Relaxed structures from a DFT study of the bcc V(110) / hcp Ru(0001) junction

They can include metastable forms and reference structures, such as a clean host or a free molecule. Learned potentials proposed many of the starting structures, and made any amorphous part.

The stack (Ru50V50), relaxed in r2SCAN under constraints:
100
Lattice="5.287 0 0 1.1065 11.9426 0 0 0 33" pbc="T T F"
V 0.904 1.194 6.5
V 3.547 1.194 6.5
V 2.711 3.583 6.5
V 5.355 3.583 6.5
V 1.875 5.971 6.5
V 4.519 5.971 6.5
V 1.039 8.36 6.5
V 3.682 8.36 6.5
V 2.846 10.748 6.5
V 5.49 10.748 6.5
V 0 0 8.609
V 2.644 0 8.609
V 1.807 2.389 8.609
V 4.451 2.389 8.609
V 0.971 4.777 8.609
V 3.615 4.777 8.609
V 2.779 7.166 8.609
V 5.422 7.166 8.609
V 1.943 9.554 8.609
V 4.586 9.554 8.609
V 0.897 1.177 10.701
V 3.541 1.177 10.701
V 2.697 3.573 10.691
V 5.34 3.573 10.691
V 1.869 5.975 10.696
V 4.512 5.975 10.696
V 1.051 8.364 10.693
V 3.695 8.364 10.693
V 2.859 10.742 10.702
V 5.502 10.742 10.703
V 1.744 2.385 12.794
V 4.387 2.385 12.794
V 0.905 4.77 12.771
V 3.549 4.77 12.771
V 2.818 7.156 12.787
V 5.461 7.156 12.787
V 2.004 9.545 12.811
V 4.648 9.545 12.811
V 1.115 11.935 12.826
V 3.759 11.935 12.826
V 0.813 1.227 14.891
V 3.457 1.227 14.891
V 2.554 3.583 14.857
V 5.197 3.583 14.857
V 1.814 5.947 14.905
V 4.458 5.947 14.905
V 1.177 8.376 14.861
V 3.82 8.376 14.861
V 2.92 10.771 14.901
V 5.563 10.771 14.901
Ru 2.563 0.104 16.97
Ru 5.207 0.104 16.97
Ru 1.279 2.507 16.994
Ru 3.922 2.507 16.994
Ru 2.568 4.872 17.036
Ru 5.212 4.872 17.036
Ru 1.003 7.278 17.043
Ru 3.647 7.278 17.043
Ru 2.286 9.625 16.974
Ru 4.929 9.625 16.974
Ru 1.247 0.913 19.137
Ru 3.891 0.913 19.137
Ru 1.034 10.473 19.141
Ru 3.678 10.473 19.141
Ru 2.552 3.297 19.163
Ru 5.196 3.297 19.163
Ru 1.182 5.68 19.194
Ru 3.825 5.68 19.194
Ru 2.394 8.088 19.169
Ru 5.037 8.088 19.169
Ru 2.564 0.111 21.279
Ru 5.208 0.111 21.279
Ru 1.216 2.492 21.288
Ru 3.859 2.492 21.288
Ru 2.496 4.88 21.294
Ru 5.139 4.88 21.294
Ru 1.105 7.282 21.292
Ru 3.749 7.282 21.292
Ru 2.379 9.672 21.279
Ru 5.023 9.672 21.279
Ru 1.237 0.927 23.415
Ru 3.88 0.927 23.415
Ru 2.515 3.316 23.415
Ru 5.159 3.316 23.415
Ru 1.151 5.704 23.415
Ru 3.794 5.704 23.415
Ru 2.429 8.093 23.415
Ru 5.073 8.093 23.415
Ru 1.064 10.481 23.415
Ru 3.708 10.481 23.415
Ru 2.566 0.115 25.547
Ru 5.21 0.115 25.547
Ru 1.201 2.504 25.547
Ru 3.845 2.504 25.547
Ru 2.48 4.892 25.547
Ru 5.124 4.892 25.547
Ru 1.115 7.281 25.547
Ru 3.759 7.281 25.547
Ru 2.394 9.669 25.547
Ru 5.038 9.669 25.547

The stack (Ru50V50), relaxed in r2SCAN under constraints:
100
Lattice="5.287 0 0 1.1065 11.9426 0 0 0 33" pbc="T T F"
V 0.904 1.194 6.5
V 3.547 1.194 6.5
V 2.711 3.583 6.5
V 5.355 3.583 6.5
V 1.875 5.971 6.5
V 4.519 5.971 6.5
V 1.039 8.36 6.5
V 3.682 8.36 6.5
V 2.846 10.748 6.5
V 5.49 10.748 6.5
V 0 0 8.609
V 2.644 0 8.609
V 1.807 2.389 8.609
V 4.451 2.389 8.609
V 0.971 4.777 8.609
V 3.615 4.777 8.609
V 2.779 7.166 8.609
V 5.422 7.166 8.609
V 1.943 9.554 8.609
V 4.586 9.554 8.609
V 0.918 1.205 10.691
V 3.562 1.206 10.691
V 2.718 3.6 10.701
V 5.361 3.6 10.701
V 1.863 5.977 10.702
V 4.506 5.977 10.702
V 1.027 8.357 10.692
V 3.67 8.357 10.692
V 2.852 10.746 10.696
V 5.496 10.746 10.696
V 0.066 0.009 12.772
V 2.709 0.009 12.772
V 1.87 2.394 12.795
V 4.514 2.394 12.795
V 0.962 4.786 12.826
V 3.606 4.786 12.826
V 2.717 7.176 12.809
V 5.361 7.176 12.809
V 1.904 9.566 12.786
V 4.548 9.566 12.786
V 1.062 1.196 14.858
V 3.705 1.196 14.858
V 2.8 3.554 14.892
V 5.444 3.554 14.892
V 1.799 5.953 14.901
V 4.443 5.953 14.901
V 0.902 8.347 14.859
V 3.546 8.347 14.859
V 2.906 10.774 14.905
V 5.55 10.774 14.905
Ru 2.326 2.276 16.993
Ru 4.969 2.276 16.993
Ru 1.043 4.679 16.97
Ru 3.687 4.679 16.97
Ru 2.426 7.1 16.974
Ru 5.07 7.1 16.974
Ru 1.062 9.447 17.044
Ru 3.705 9.447 17.044
Ru 2.142 11.853 17.036
Ru 4.785 11.853 17.036
Ru 2.358 3.87 19.137
Ru 5.002 3.87 19.137
Ru 1.033 6.252 19.141
Ru 3.677 6.252 19.141
Ru 1.052 1.486 19.163
Ru 3.696 1.486 19.163
Ru 2.317 8.637 19.17
Ru 4.96 8.637 19.17
Ru 3.529 11.045 19.194
Ru 6.172 11.045 19.194
Ru 2.389 2.29 21.288
Ru 5.033 2.29 21.288
Ru 1.041 4.672 21.279
Ru 3.684 4.672 21.279
Ru 2.332 7.053 21.279
Ru 4.976 7.053 21.279
Ru 0.962 9.443 21.292
Ru 3.606 9.443 21.292
Ru 2.215 11.845 21.294
Ru 4.859 11.845 21.294
Ru 1.089 1.467 23.415
Ru 3.733 1.467 23.415
Ru 2.368 3.855 23.415
Ru 5.012 3.855 23.415
Ru 1.003 6.244 23.415
Ru 3.647 6.244 23.415
Ru 2.282 8.632 23.415
Ru 4.926 8.632 23.415
Ru 3.561 11.021 23.415
Ru 6.204 11.021 23.415
Ru 2.403 2.279 25.547
Ru 5.047 2.279 25.547
Ru 1.039 4.667 25.547
Ru 3.682 4.667 25.547
Ru 2.317 7.056 25.547
Ru 4.961 7.056 25.547
Ru 0.953 9.444 25.547
Ru 3.596 9.444 25.547
Ru 2.231 11.833 25.547
Ru 4.875 11.833 25.547

The stack (Ru50V50), relaxed in r2SCAN under constraints:
100
Lattice="5.287 0 0 1.1065 11.9426 0 0 0 33" pbc="T T F"
V 0.904 1.194 6.5
V 3.547 1.194 6.5
V 2.711 3.583 6.5
V 5.355 3.583 6.5
V 1.875 5.971 6.5
V 4.519 5.971 6.5
V 1.039 8.36 6.5
V 3.682 8.36 6.5
V 2.846 10.748 6.5
V 5.49 10.748 6.5
V 0 0 8.609
V 2.644 0 8.609
V 1.807 2.389 8.609
V 4.451 2.389 8.609
V 0.971 4.777 8.609
V 3.615 4.777 8.609
V 2.779 7.166 8.609
V 5.422 7.166 8.609
V 1.943 9.554 8.609
V 4.586 9.554 8.609
V 0.91 1.212 10.698
V 3.553 1.212 10.698
V 2.709 3.593 10.703
V 5.353 3.593 10.703
V 1.865 5.968 10.698
V 4.509 5.968 10.698
V 1.036 8.357 10.69
V 3.68 8.357 10.69
V 2.853 10.756 10.693
V 5.497 10.756 10.693
V 0.062 0.009 12.783
V 2.705 0.009 12.783
V 1.834 2.398 12.818
V 4.478 2.398 12.818
V 0.938 4.78 12.822
V 3.582 4.78 12.822
V 2.727 7.176 12.789
V 5.37 7.176 12.789
V 1.948 9.565 12.769
V 4.592 9.565 12.769
V 1.028 1.175 14.878
V 3.672 1.175 14.878
V 2.728 3.559 14.905
V 5.371 3.559 14.905
V 1.765 5.964 14.887
V 4.408 5.964 14.887
V 0.994 8.361 14.855
V 3.638 8.361 14.855
V 2.937 10.757 14.877
V 5.58 10.757 14.877
Ru 2.11 2.282 16.979
Ru 4.754 2.282 16.979
Ru 0.851 4.702 16.972
Ru 3.494 4.702 16.972
Ru 2.191 7.09 17.011
Ru 4.835 7.09 17.011
Ru 1.901 11.847 17.027
Ru 4.545 11.847 17.027
Ru 3.355 9.46 17.051
Ru 5.999 9.46 17.051
Ru 2.132 3.871 19.138
Ru 4.776 3.871 19.138
Ru 0.817 1.49 19.151
Ru 3.46 1.49 19.151
Ru 0.792 6.256 19.155
Ru 3.436 6.256 19.155
Ru 2.035 8.653 19.188
Ru 4.679 8.653 19.188
Ru 3.279 11.05 19.189
Ru 5.923 11.05 19.189
Ru 2.15 2.293 21.287
Ru 4.794 2.293 21.287
Ru 0.801 4.674 21.28
Ru 3.444 4.674 21.28
Ru 2.084 7.056 21.286
Ru 4.728 7.056 21.286
Ru 3.347 9.455 21.297
Ru 5.99 9.455 21.297
Ru 1.968 11.852 21.296
Ru 4.612 11.852 21.296
Ru 0.843 1.472 23.418
Ru 3.487 1.472 23.418
Ru 2.122 3.861 23.418
Ru 4.765 3.861 23.418
Ru 0.757 6.249 23.418
Ru 3.401 6.249 23.418
Ru 2.036 8.638 23.418
Ru 4.679 8.638 23.418
Ru 3.315 11.026 23.418
Ru 5.958 11.026 23.418
Ru 2.157 2.284 25.551
Ru 4.801 2.284 25.551
Ru 0.792 4.672 25.551
Ru 3.436 4.672 25.551
Ru 2.071 7.061 25.551
Ru 4.715 7.061 25.551
Ru 3.35 9.449 25.551
Ru 5.993 9.449 25.551
Ru 1.985 11.838 25.551
Ru 4.629 11.838 25.551

The stack (Ru50V50), relaxed in r2SCAN under constraints:
100
Lattice="5.287 0 0 1.1065 11.9426 0 0 0 33" pbc="T T F"
V 0.904 1.194 6.5
V 3.547 1.194 6.5
V 2.711 3.583 6.5
V 5.355 3.583 6.5
V 1.875 5.971 6.5
V 4.519 5.971 6.5
V 1.039 8.36 6.5
V 3.682 8.36 6.5
V 2.846 10.748 6.5
V 5.49 10.748 6.5
V 0 0 8.609
V 2.644 0 8.609
V 1.807 2.389 8.609
V 4.451 2.389 8.609
V 0.971 4.777 8.609
V 3.615 4.777 8.609
V 2.779 7.166 8.609
V 5.422 7.166 8.609
V 1.943 9.554 8.609
V 4.586 9.554 8.609
V 0.886 1.189 10.743
V 3.53 1.189 10.742
V 2.675 3.579 10.73
V 5.317 3.579 10.729
V 1.872 5.98 10.733
V 4.511 5.973 10.733
V 1.076 8.365 10.731
V 3.717 8.365 10.732
V 2.87 10.749 10.742
V 5.514 10.748 10.744
V 0.922 4.78 12.835
V 3.566 4.779 12.839
V 5.455 7.165 12.847
V 0.009 0.006 12.889
V 2.652 0.007 12.888
V 1.761 2.399 12.86
V 4.403 2.399 12.859
V 2.811 7.167 12.85
V 1.992 9.557 12.869
V 4.635 9.556 12.868
V 2.557 3.593 14.935
V 5.201 3.593 14.936
V 1.183 8.392 14.937
V 3.826 8.391 14.936
V 0.818 1.237 14.968
V 3.461 1.238 14.967
V 1.825 5.961 14.985
V 4.469 5.961 14.985
V 2.927 10.784 14.975
V 5.57 10.785 14.976
Ru 2.573 0.116 17.049
Ru 5.217 0.116 17.048
Ru 1.291 2.52 17.072
Ru 3.934 2.52 17.072
Ru 2.582 4.884 17.115
Ru 5.225 4.884 17.115
Ru 1.013 7.293 17.12
Ru 3.657 7.292 17.12
Ru 2.297 9.637 17.051
Ru 4.94 9.637 17.051
Ru 1.258 0.925 19.213
Ru 3.902 0.925 19.213
Ru 2.564 3.309 19.24
Ru 5.208 3.309 19.241
Ru 2.405 8.1 19.246
Ru 5.048 8.1 19.246
Ru 1.046 10.485 19.217
Ru 3.689 10.485 19.217
Ru 1.193 5.693 19.271
Ru 3.837 5.692 19.271
Ru 2.575 0.121 21.355
Ru 5.218 0.121 21.355
Ru 1.227 2.502 21.365
Ru 3.871 2.502 21.365
Ru 2.507 4.89 21.37
Ru 5.151 4.89 21.37
Ru 1.116 7.293 21.368
Ru 3.759 7.293 21.368
Ru 2.39 9.683 21.355
Ru 5.033 9.683 21.355
Ru 1.247 0.938 23.491
Ru 3.891 0.938 23.491
Ru 2.526 3.326 23.491
Ru 5.17 3.326 23.491
Ru 1.161 5.715 23.491
Ru 3.805 5.715 23.491
Ru 2.44 8.103 23.491
Ru 5.083 8.103 23.491
Ru 1.075 10.492 23.491
Ru 3.719 10.492 23.491
Ru 2.577 0.126 25.624
Ru 5.22 0.126 25.624
Ru 1.212 2.514 25.624
Ru 3.856 2.514 25.624
Ru 2.491 4.903 25.624
Ru 5.134 4.903 25.624
Ru 1.126 7.291 25.624
Ru 3.769 7.291 25.624
Ru 2.405 9.68 25.624
Ru 5.048 9.68 25.624

The stack (Ru50V50, net moment 0.4 μB), relaxed in r2SCAN under constraints:
100
Lattice="5.287 0 0 1.1065 11.9426 0 0 0 33" pbc="T T F"
V 0.904 1.194 6.5
V 3.547 1.194 6.5
V 2.711 3.583 6.5
V 5.355 3.583 6.5
V 1.875 5.971 6.5
V 4.519 5.971 6.5
V 1.039 8.36 6.5
V 3.682 8.36 6.5
V 2.846 10.748 6.5
V 5.49 10.748 6.5
V 0 0 8.609
V 2.644 0 8.609
V 1.807 2.389 8.609
V 4.451 2.389 8.609
V 0.971 4.777 8.609
V 3.615 4.777 8.609
V 2.779 7.166 8.609
V 5.422 7.166 8.609
V 1.943 9.554 8.609
V 4.586 9.554 8.609
V 0.911 1.203 10.735
V 3.555 1.202 10.734
V 2.696 3.596 10.74
V 5.338 3.597 10.739
V 1.862 5.984 10.737
V 4.502 5.977 10.737
V 1.049 8.364 10.729
V 3.69 8.364 10.732
V 2.867 10.754 10.732
V 5.511 10.752 10.733
V 0.057 0.013 12.845
V 2.7 0.012 12.844
V 1.909 9.57 12.847
V 4.552 9.569 12.847
V 1.865 2.401 12.861
V 4.508 2.401 12.86
V 0.972 4.79 12.875
V 3.616 4.788 12.878
V 2.731 7.172 12.861
V 5.374 7.17 12.858
V 1.051 1.203 14.935
V 3.693 1.205 14.933
V 0.931 8.354 14.93
V 3.574 8.353 14.93
V 2.789 3.561 14.965
V 5.432 3.561 14.965
V 1.805 5.961 14.975
V 4.449 5.96 14.975
V 2.92 10.778 14.978
V 5.564 10.779 14.979
Ru 1.042 4.683 17.047
Ru 3.685 4.683 17.047
Ru 2.428 7.106 17.05
Ru 5.071 7.106 17.05
Ru 2.325 2.28 17.07
Ru 4.969 2.28 17.07
Ru 1.058 9.45 17.12
Ru 3.701 9.45 17.12
Ru 2.144 11.857 17.114
Ru 4.787 11.857 17.114
Ru 1.051 1.491 19.238
Ru 3.695 1.491 19.239
Ru 2.356 3.875 19.212
Ru 4.999 3.875 19.212
Ru 1.033 6.258 19.216
Ru 3.676 6.258 19.216
Ru 2.315 8.643 19.246
Ru 4.959 8.643 19.246
Ru 3.528 11.051 19.269
Ru 6.172 11.051 19.269
Ru 2.387 2.296 21.363
Ru 5.031 2.296 21.363
Ru 1.039 4.677 21.354
Ru 3.682 4.677 21.354
Ru 2.33 7.058 21.354
Ru 4.974 7.058 21.354
Ru 0.96 9.449 21.367
Ru 3.604 9.449 21.367
Ru 2.214 11.851 21.369
Ru 4.857 11.851 21.369
Ru 1.088 1.473 23.49
Ru 3.731 1.473 23.49
Ru 2.367 3.862 23.49
Ru 5.01 3.862 23.49
Ru 1.002 6.25 23.49
Ru 3.645 6.25 23.49
Ru 2.28 8.639 23.49
Ru 4.924 8.639 23.49
Ru 3.559 11.027 23.49
Ru 6.203 11.027 23.49
Ru 2.402 2.285 25.622
Ru 5.045 2.285 25.622
Ru 1.037 4.673 25.622
Ru 3.681 4.673 25.622
Ru 2.316 7.062 25.622
Ru 4.959 7.062 25.622
Ru 0.951 9.45 25.622
Ru 3.594 9.45 25.622
Ru 2.23 11.839 25.622
Ru 4.873 11.839 25.622

The stack (Ru50V50, net moment 0.1 μB), relaxed in r2SCAN under constraints:
100
Lattice="5.287 0 0 1.1065 11.9426 0 0 0 33" pbc="T T F"
V 0.904 1.194 6.5
V 3.547 1.194 6.5
V 2.711 3.583 6.5
V 5.355 3.583 6.5
V 1.875 5.971 6.5
V 4.519 5.971 6.5
V 1.039 8.36 6.5
V 3.682 8.36 6.5
V 2.846 10.748 6.5
V 5.49 10.748 6.5
V 0 0 8.609
V 2.644 0 8.609
V 1.807 2.389 8.609
V 4.451 2.389 8.609
V 0.971 4.777 8.609
V 3.615 4.777 8.609
V 2.779 7.166 8.609
V 5.422 7.166 8.609
V 1.943 9.554 8.609
V 4.586 9.554 8.609
V 0.929 1.204 10.73
V 3.573 1.203 10.731
V 2.711 3.593 10.74
V 5.354 3.594 10.741
V 1.842 5.978 10.742
V 4.484 5.978 10.741
V 1.025 8.367 10.731
V 3.665 8.36 10.73
V 2.87 10.753 10.734
V 5.516 10.753 10.732
V 0.051 0.012 12.839
V 2.693 0.011 12.839
V 1.904 9.565 12.847
V 4.548 9.563 12.844
V 1.86 2.392 12.863
V 4.504 2.392 12.864
V 0.968 4.784 12.883
V 3.611 4.784 12.883
V 2.734 7.172 12.865
V 5.378 7.174 12.863
V 1.057 1.201 14.934
V 3.701 1.202 14.935
V 0.909 8.349 14.934
V 3.553 8.349 14.934
V 2.794 3.557 14.965
V 5.438 3.556 14.967
V 1.797 5.954 14.974
V 4.441 5.954 14.975
V 2.911 10.779 14.981
V 5.555 10.779 14.982
Ru 1.041 4.681 17.048
Ru 3.684 4.68 17.048
Ru 2.323 2.277 17.071
Ru 4.967 2.277 17.071
Ru 2.426 7.102 17.05
Ru 5.069 7.101 17.051
Ru 1.063 9.445 17.119
Ru 3.707 9.446 17.119
Ru 2.141 11.855 17.114
Ru 4.784 11.855 17.115
Ru 1.051 1.489 19.239
Ru 3.694 1.489 19.239
Ru 2.356 3.873 19.212
Ru 4.999 3.873 19.212
Ru 1.032 6.255 19.217
Ru 3.676 6.255 19.217
Ru 2.316 8.64 19.246
Ru 4.96 8.64 19.246
Ru 3.528 11.048 19.271
Ru 6.171 11.049 19.271
Ru 2.387 2.295 21.363
Ru 5.031 2.295 21.363
Ru 1.039 4.676 21.354
Ru 3.683 4.677 21.354
Ru 2.331 7.057 21.354
Ru 4.974 7.057 21.354
Ru 0.961 9.448 21.367
Ru 3.605 9.448 21.367
Ru 2.214 11.85 21.369
Ru 4.857 11.85 21.369
Ru 1.088 1.473 23.49
Ru 3.731 1.473 23.49
Ru 2.367 3.862 23.49
Ru 5.01 3.862 23.49
Ru 1.002 6.25 23.49
Ru 3.645 6.25 23.49
Ru 2.28 8.639 23.49
Ru 4.924 8.639 23.49
Ru 3.559 11.027 23.49
Ru 6.203 11.027 23.49
Ru 2.402 2.285 25.622
Ru 5.045 2.285 25.622
Ru 1.037 4.673 25.622
Ru 3.681 4.673 25.622
Ru 2.316 7.062 25.622
Ru 4.959 7.062 25.622
Ru 0.951 9.45 25.622
Ru 3.594 9.45 25.622
Ru 2.23 11.839 25.622
Ru 4.873 11.839 25.622

One of the parted halves (V50), relaxed in r2SCAN with the first 20 atoms held:
50
Lattice="5.287 0 0 1.1065 11.9426 0 0 0 33" pbc="T T F"
V 0.904 1.194 6.5
V 3.547 1.194 6.5
V 2.711 3.583 6.5
V 5.355 3.583 6.5
V 1.875 5.971 6.5
V 4.519 5.971 6.5
V 1.039 8.36 6.5
V 3.682 8.36 6.5
V 2.846 10.748 6.5
V 5.49 10.748 6.5
V 0 0 8.609
V 2.644 0 8.609
V 1.807 2.389 8.609
V 4.451 2.389 8.609
V 0.971 4.777 8.609
V 3.615 4.777 8.609
V 2.779 7.166 8.609
V 5.422 7.166 8.609
V 1.943 9.554 8.609
V 4.586 9.554 8.609
V 0.904 1.192 10.686
V 3.548 1.192 10.687
V 2.711 3.581 10.685
V 5.354 3.581 10.685
V 1.875 5.974 10.685
V 4.519 5.974 10.685
V 1.038 8.362 10.686
V 3.682 8.362 10.687
V 2.846 10.748 10.689
V 5.489 10.748 10.688
V 2.642 0.002 12.8
V 5.286 0 12.8
V 1.806 2.39 12.796
V 4.45 2.389 12.796
V 0.971 4.777 12.793
V 3.615 4.776 12.794
V 2.781 7.164 12.796
V 5.424 7.165 12.796
V 1.942 9.554 12.801
V 4.586 9.554 12.801
V 0.902 1.197 14.769
V 3.545 1.198 14.769
V 2.71 3.585 14.771
V 5.354 3.585 14.769
V 1.878 5.966 14.769
V 4.519 5.969 14.768
V 1.04 8.359 14.768
V 3.686 8.355 14.768
V 2.844 10.75 14.77
V 5.49 10.75 14.771

One of the parted halves (V50), relaxed in r2SCAN with the first 20 atoms held:
50
Lattice="5.287 0 0 1.1065 11.9426 0 0 0 33" pbc="T T F"
V 0.904 1.194 6.5
V 3.547 1.194 6.5
V 2.711 3.583 6.5
V 5.355 3.583 6.5
V 1.875 5.971 6.5
V 4.519 5.971 6.5
V 1.039 8.36 6.5
V 3.682 8.36 6.5
V 2.846 10.748 6.5
V 5.49 10.748 6.5
V 0 0 8.609
V 2.644 0 8.609
V 1.807 2.389 8.609
V 4.451 2.389 8.609
V 0.971 4.777 8.609
V 3.615 4.777 8.609
V 2.779 7.166 8.609
V 5.422 7.166 8.609
V 1.943 9.554 8.609
V 4.586 9.554 8.609
V 0.874 1.183 10.73
V 3.519 1.18 10.729
V 2.708 3.575 10.714
V 5.358 3.59 10.713
V 1.904 5.982 10.73
V 4.547 5.986 10.728
V 1.053 8.368 10.743
V 3.697 8.367 10.743
V 2.833 10.74 10.744
V 5.476 10.742 10.743
V 1.813 2.385 12.831
V 4.458 2.388 12.84
V 0.966 4.78 12.831
V 3.609 4.777 12.839
V 2.641 0.001 12.877
V 2.78 7.172 12.877
V 5.425 7.164 12.876
V 1.943 9.554 12.891
V 4.586 9.554 12.888
V 1.106 11.937 12.878
V 3.507 1.242 14.919
V 0.891 1.257 14.891
V 2.733 3.559 14.855
V 5.334 3.607 14.855
V 1.887 5.909 14.889
V 4.559 5.924 14.916
V 1.042 8.335 14.952
V 3.685 8.335 14.952
V 2.844 10.772 14.953
V 5.488 10.771 14.953

One of the parted halves (Ru50), relaxed in r2SCAN with the first 20 atoms held:
50
Lattice="5.287 0 0 1.1065 11.9426 0 0 0 33" pbc="T T F"
Ru 1.247 0.938 23.491
Ru 3.891 0.938 23.491
Ru 2.526 3.326 23.491
Ru 5.17 3.326 23.491
Ru 1.161 5.715 23.491
Ru 3.805 5.715 23.491
Ru 2.44 8.103 23.491
Ru 5.083 8.103 23.491
Ru 1.075 10.492 23.491
Ru 3.719 10.492 23.491
Ru 2.577 0.126 25.624
Ru 5.22 0.126 25.624
Ru 1.212 2.514 25.624
Ru 3.856 2.514 25.624
Ru 2.491 4.903 25.624
Ru 5.134 4.903 25.624
Ru 1.126 7.291 25.624
Ru 3.769 7.291 25.624
Ru 2.405 9.68 25.624
Ru 5.048 9.68 25.624
Ru 2.573 0.105 17.155
Ru 5.216 0.111 17.154
Ru 1.207 2.501 17.155
Ru 3.852 2.492 17.155
Ru 2.487 4.888 17.154
Ru 5.131 4.881 17.155
Ru 1.123 7.27 17.156
Ru 3.765 7.277 17.154
Ru 2.402 9.659 17.155
Ru 5.043 9.665 17.154
Ru 1.246 0.934 19.208
Ru 3.889 0.933 19.208
Ru 2.525 3.323 19.208
Ru 5.168 3.321 19.207
Ru 1.16 5.709 19.207
Ru 3.804 5.711 19.209
Ru 2.439 8.097 19.208
Ru 5.083 8.1 19.208
Ru 1.074 10.489 19.208
Ru 3.717 10.486 19.208
Ru 2.577 0.122 21.358
Ru 5.221 0.122 21.358
Ru 1.212 2.511 21.358
Ru 3.856 2.51 21.358
Ru 2.491 4.899 21.358
Ru 5.135 4.899 21.358
Ru 1.126 7.287 21.358
Ru 3.77 7.288 21.358
Ru 2.405 9.676 21.357
Ru 5.049 9.676 21.358
